According to r2SCAN, trigonal AlCr2TiN4 (P3m1) has a density of 5.01 g/cm³, an energy above the convex hull of competing phases of 110 meV/atom, a cohesive energy per atom of 5.52 eV per atom and a density of states at the Fermi level of 0.26 per eV per atom.
At the r2SCAN+U level, monoclinic Sr3VO5 (C2/m) shows a density of 5.07 g/cm³ and an energy above the convex hull of competing phases of 69 meV/atom.
According to r2SCAN+rVV10, trigonal BiPtS3 (P3) has a density of 7.39 g/cm³, an energy above the convex hull of competing phases of 66 meV/atom, a cohesive energy per atom of 3.98 eV per atom and a density of states at the Fermi level of 0.20 per eV per atom.
According to r2SCAN, orthorhombic Mo6Fe5BeB6 (Pmn21) has a density of 8.31 g/cm³, an energy above the convex hull of competing phases of 56 meV/atom, a cohesive energy per atom of 5.79 eV per atom and a density of states at the Fermi level of 0.43 per eV per atom.
According to r2SCAN+U, VSi2B2O8 (P-3) has a density of 3.35 g/cm³ and an energy above the convex hull of competing phases of 27 meV/atom.
At the r2SCAN level, triclinic Sr3NiZn2Sb4 (P-1) shows a density of 5.56 g/cm³, an energy above the convex hull of competing phases of 77 meV/atom, a cohesive energy per atom of 3.07 eV per atom and a density of states at the Fermi level of 0.20 per eV per atom.
According to r2SCAN, Ag2InGe (P21/m) (no spin) has a density of 8.06 g/cm³, a cohesive energy per atom of 2.99 eV per atom and a density of states at the Fermi level of 0.241 per eV per atom.
According to r2SCAN+rVV10, orthorhombic YInHfTe5 (Pnma) has a density of 6.34 g/cm³, an energy above the convex hull of competing phases of 56 meV/atom and a cohesive energy per atom of 4.24 eV per atom.
At the r2SCAN level, triclinic Tl2Sn2TaO5 (P1) shows a density of 7.66 g/cm³, an energy above the convex hull of competing phases of 133 meV/atom, a cohesive energy per atom of 4.95 eV per atom and a density of states at the Fermi level of 0.07 per eV per atom.
At the r2SCAN level, orthorhombic Bi2CoO4 (Fddd) shows a density of 8.44 g/cm³, an energy above the convex hull of competing phases of 162 meV/atom and a cohesive energy per atom of 4.06 eV per atom.
At the r2SCAN+rVV10 level, orthorhombic AgAu(OH)2 (Pca21) shows a density of 8.09 g/cm³, an energy above the convex hull of competing phases of 86 meV/atom and a cohesive energy per atom of 3.43 eV per atom.
At the r2SCAN+rVV10 level, orthorhombic BiGaTiS5 (Pna21) shows a density of 4.62 g/cm³, an energy above the convex hull of competing phases of 63 meV/atom and a cohesive energy per atom of 4.14 eV per atom.
According to r2SCAN+rVV10, monoclinic AlC3N5 (P21/c) has a density of 2.61 g/cm³, an energy above the convex hull of competing phases of 80 meV/atom and a cohesive energy per atom of 5.96 eV per atom.
According to r2SCAN+rVV10, rhombohedral LaNi2Au3Sb4 (R-3m) has a density of 9.68 g/cm³, an energy above the convex hull of competing phases of 262 meV/atom, a cohesive energy per atom of 3.88 eV per atom and a density of states at the Fermi level of 0.53 per eV per atom.
According to r2SCAN, triclinic Li3WO5H (P-1) has a density of 5.52 g/cm³ and a cohesive energy per atom of 5.02 eV per atom.
According to r2SCAN+U, triclinic Ni2InAlO5 (P-1) has a density of 5.90 g/cm³ and an energy above the convex hull of competing phases of 42 meV/atom.